At the PBE+U level, rhombohedral MoCo3Cu2O8 (space group #166) shows an E_form of -1.34 eV/atom.

According to MACE-MPA-0 (machine-learned potential), cubic AlB3N4 (space group #215) has an E_form of -1.02 eV/atom.